r²SCAN+D3(BJ) predicts that trigonal TaZrHfS6 (P3m1, No. 156) (at a pressure of 2 GPa) has a lattice constant a of 3.523 Å, a length of lattice vector c of 17.04 Å, a D_calc of 5.829 g cm⁻³, an avg. NN distance rNN of 2.510 Å, a shortest Hf–neighbor distance in the first coordination shell of 2.507 Å and a distance from hafnium to the furthest atom in its first coordination sphere of 2.510 Å. WC gives Cd3MgS2Te2 (R3m) a ΔEf of -0.6 eV atom⁻¹.